First-principles data

Calculations on intermetallic TiFeCuSn (F-43m) with r²SCAN yield a plasma frequency of 3.69 eV, a rms Fermi velocity of 4.50 ×10⁵ m/s and a resistivity times mean free path of 17.5 ×10⁻¹⁶ Ω m².
With r²SCAN, we obtain for intermetallic ZrTaPd4 (Cmmm) a plasma frequency of 4.25 eV, a rms Fermi velocity of 5.98 ×10⁵ m/s, a resistivity times mean free path of 17.1 ×10⁻¹⁶ Ω m², a lowest plasma frequency of 3.81 eV, a highest plasma frequency of 4.54 eV and a resistivity times mean free path along best axis of 15.3 ×10⁻¹⁶ Ω m².
With r²SCAN, we obtain for the barium platinum boride BaPt2B (Ima2) a plasma frequency of 3.16 eV, a rms Fermi velocity of 4.22 ×10⁵ m/s, a resistivity times mean free path of 21.6 ×10⁻¹⁶ Ω m², a lowest plasma frequency of 2.46 eV, a highest plasma frequency of 3.77 eV and a resistivity times mean free path along best axis of 15.9 ×10⁻¹⁶ Ω m².
With r²SCAN, we obtain for Sc8Te4Se3S (R-3m) a plasma frequency of 1.72 eV, a rms Fermi velocity of 2.48 ×10⁵ m/s, a resistivity times mean free path of 44.2 ×10⁻¹⁶ Ω m², a lowest plasma frequency of 1.11 eV, a highest plasma frequency of 1.96 eV and a resistivity times mean free path along best axis of 35.2 ×10⁻¹⁶ Ω m².
Calculations on Ti4Zn3In (P4/mmm) with r²SCAN yield a plasma frequency of 4.06 eV, a rms Fermi velocity of 5.55 ×10⁵ m/s, a resistivity times mean free path of 17.3 ×10⁻¹⁶ Ω m², a lowest plasma frequency of 2.52 eV, a highest plasma frequency of 4.64 eV and a resistivity times mean free path along best axis of 12.9 ×10⁻¹⁶ Ω m².
Calculations on VAlAsO (P4/nmm) with r²SCAN yield a plasma frequency of 2.95 eV, a rms Fermi velocity of 3.42 ×10⁵ m/s, a resistivity times mean free path of 21.7 ×10⁻¹⁶ Ω m², a lowest plasma frequency of 1.51 eV, a highest plasma frequency of 3.45 eV and a resistivity times mean free path along best axis of 17.0 ×10⁻¹⁶ Ω m².
Calculations on intermetallic LaPtAl11 (C2/m) with r²SCAN yield a plasma frequency of 5.76 eV, a rms Fermi velocity of 7.27 ×10⁵ m/s, a resistivity times mean free path of 11.5 ×10⁻¹⁶ Ω m², a lowest plasma frequency of 4.81 eV, a highest plasma frequency of 6.54 eV and a resistivity times mean free path along best axis of 9.40 ×10⁻¹⁶ Ω m².
Calculations on Pa2N2Po (I4/mmm) with r²SCAN yield a plasma frequency of 1.26 eV, a rms Fermi velocity of 1.22 ×10⁵ m/s, a resistivity times mean free path of 41.9 ×10⁻¹⁶ Ω m², a lowest plasma frequency of 1.20 eV, a highest plasma frequency of 1.28 eV and a resistivity times mean free path along best axis of 41.1 ×10⁻¹⁶ Ω m².
Calculations on intermetallic Sr2Pd3 (Cmce) with r²SCAN yield a plasma frequency of 2.95 eV, a rms Fermi velocity of 6.04 ×10⁵ m/s, a resistivity times mean free path of 35.2 ×10⁻¹⁶ Ω m², a lowest plasma frequency of 2.59 eV, a highest plasma frequency of 3.31 eV and a resistivity times mean free path along best axis of 29.1 ×10⁻¹⁶ Ω m².
With r²SCAN, we obtain for the yttrium nickel indium germanide Y2Ni4InGe3 (P-4m2) a plasma frequency of 4.50 eV, a rms Fermi velocity of 4.80 ×10⁵ m/s, a resistivity times mean free path of 12.2 ×10⁻¹⁶ Ω m², a lowest plasma frequency of 3.81 eV, a highest plasma frequency of 4.81 eV and a resistivity times mean free path along best axis of 10.5 ×10⁻¹⁶ Ω m².
Calculations on Ti2Fe3Al (P4/mmm) with r²SCAN yield a plasma frequency of 3.94 eV, a rms Fermi velocity of 3.10 ×10⁵ m/s, a resistivity times mean free path of 11.5 ×10⁻¹⁶ Ω m², a lowest plasma frequency of 3.53 eV, a highest plasma frequency of 4.13 eV and a resistivity times mean free path along best axis of 11.0 ×10⁻¹⁶ Ω m².
With r²SCAN+U, we obtain for Ni5CrO4(BO3)2 (Pmc21) a plasma frequency of 0.28 eV, a rms Fermi velocity of 1.03 ×10⁵ m/s, a resistivity times mean free path of 701 ×10⁻¹⁶ Ω m², a lowest plasma frequency of 0.23 eV, a highest plasma frequency of 0.34 eV and a resistivity times mean free path along best axis of 515 ×10⁻¹⁶ Ω m².
With r²SCAN, we obtain for intermetallic Hf5Zr2Co2Pd (P4/mbm) a plasma frequency of 2.62 eV, a rms Fermi velocity of 2.28 ×10⁵ m/s, a resistivity times mean free path of 18.2 ×10⁻¹⁶ Ω m², a lowest plasma frequency of 1.97 eV, a highest plasma frequency of 3.58 eV and a resistivity times mean free path along best axis of 10.4 ×10⁻¹⁶ Ω m².
With r²SCAN+rVV10, we obtain for the barium bismuth antimonide BaBi3Sb (P-1) a plasma frequency of 2.58 eV, a rms Fermi velocity of 4.90 ×10⁵ m/s, a resistivity times mean free path of 39.1 ×10⁻¹⁶ Ω m², a lowest plasma frequency of 1.98 eV, a highest plasma frequency of 3.24 eV and a resistivity times mean free path along best axis of 26.3 ×10⁻¹⁶ Ω m².
Calculations on intermetallic BaSrAg5Al5 (Amm2) with r²SCAN yield a plasma frequency of 3.02 eV, a rms Fermi velocity of 4.68 ×10⁵ m/s, a resistivity times mean free path of 27.0 ×10⁻¹⁶ Ω m², a lowest plasma frequency of 2.93 eV, a highest plasma frequency of 3.15 eV and a resistivity times mean free path along best axis of 25.6 ×10⁻¹⁶ Ω m².
Calculations on Sr2Pd3Zn4Ga (P-4m2) with r²SCAN yield a plasma frequency of 4.75 eV, a rms Fermi velocity of 6.23 ×10⁵ m/s, a resistivity times mean free path of 14.6 ×10⁻¹⁶ Ω m², a lowest plasma frequency of 4.04 eV, a highest plasma frequency of 5.07 eV and a resistivity times mean free path along best axis of 12.8 ×10⁻¹⁶ Ω m².
With r²SCAN, we obtain for intermetallic La4IrGa3 (Pmm2) a plasma frequency of 2.45 eV, a rms Fermi velocity of 2.56 ×10⁵ m/s, a resistivity times mean free path of 23.8 ×10⁻¹⁶ Ω m², a lowest plasma frequency of 1.89 eV, a highest plasma frequency of 2.71 eV and a resistivity times mean free path along best axis of 20.1 ×10⁻¹⁶ Ω m².
Calculations on the copper gold fluoride CuAuF4 (I4/mcm) with r²SCAN yield a plasma frequency of 0.85 eV, a rms Fermi velocity of 1.10 ×10⁵ m/s, a resistivity times mean free path of 92.3 ×10⁻¹⁶ Ω m², a lowest plasma frequency of 0.62 eV, a highest plasma frequency of 1.19 eV and a resistivity times mean free path along best axis of 48.1 ×10⁻¹⁶ Ω m².
With r²SCAN, we obtain for RhPd3Pt2 (P4/mmm) a plasma frequency of 6.52 eV, a rms Fermi velocity of 4.10 ×10⁵ m/s, a resistivity times mean free path of 5.86 ×10⁻¹⁶ Ω m², a lowest plasma frequency of 5.90 eV, a highest plasma frequency of 6.80 eV and a resistivity times mean free path along best axis of 5.43 ×10⁻¹⁶ Ω m².
Calculations on Y2PTe (R3m) with r²SCAN+rVV10 yield a plasma frequency of 3.05 eV, a rms Fermi velocity of 4.30 ×10⁵ m/s, a resistivity times mean free path of 23.8 ×10⁻¹⁶ Ω m², a lowest plasma frequency of 1.27 eV, a highest plasma frequency of 3.62 eV and a resistivity times mean free path along best axis of 17.3 ×10⁻¹⁶ Ω m².
Calculations on the uranium osmium carbide U2OsC2 (I4/mmm) with r²SCAN yield a plasma frequency of 2.63 eV, a rms Fermi velocity of 3.38 ×10⁵ m/s, a resistivity times mean free path of 26.4 ×10⁻¹⁶ Ω m², a lowest plasma frequency of 0.63 eV, a highest plasma frequency of 3.20 eV and a resistivity times mean free path along best axis of 18.2 ×10⁻¹⁶ Ω m².
With r²SCAN, we obtain for intermetallic Ba2Mg3Sn4 (C2/m) a plasma frequency of 1.91 eV, a rms Fermi velocity of 3.74 ×10⁵ m/s, a resistivity times mean free path of 54.9 ×10⁻¹⁶ Ω m², a lowest plasma frequency of 1.52 eV, a highest plasma frequency of 2.08 eV and a resistivity times mean free path along best axis of 42.7 ×10⁻¹⁶ Ω m².
With r²SCAN, we obtain for intermetallic Y5Pd4Al (P4/mmm) a plasma frequency of 4.69 eV, a rms Fermi velocity of 5.76 ×10⁵ m/s, a resistivity times mean free path of 13.8 ×10⁻¹⁶ Ω m², a lowest plasma frequency of 3.66 eV, a highest plasma frequency of 5.13 eV and a resistivity times mean free path along best axis of 11.6 ×10⁻¹⁶ Ω m².
With r²SCAN+rVV10, we obtain for intermetallic Ca2NiGa (R3m) a plasma frequency of 4.54 eV, a rms Fermi velocity of 5.16 ×10⁵ m/s, a resistivity times mean free path of 13.4 ×10⁻¹⁶ Ω m², a lowest plasma frequency of 4.19 eV, a highest plasma frequency of 4.70 eV and a resistivity times mean free path along best axis of 12.5 ×10⁻¹⁶ Ω m².